Simulation summary

- amorphous InGaZnO4 of low density (4.75 g/cm³), O atom (bonded to 2 Ga and 1 Zn; 3.92 Å from the defect) at interstitial H (charge +1; as a hydroxyl; nearest metals Zn at 2.4 Å, Zn at 2.4 Å, Ga at 2.7 Å, In at 2.9 Å and Zn at 3.4 Å): DFT-r2SCAN (remark: not checked against measurements; a learned potential made the glass; without the cell's charged background, about 0.2 eV higher per unit of positive charge; with the core hole its sign may differ) initial-state ΔBE(O 1s) vs. the O mean in the defect-free film 0.09 eV, initial-state ΔBE(O 1s) vs. the same atom without the defect 0.07 eV